{"compound": "ScMo5(100) surface", "space_group": "Cmmm, orthorhombic", "system": "11.1 Å slab", "method": "HSE", "remark": "doubtful: it includes the strain energy of another functional's geometry", "surface energy [J/m²]": 2.65}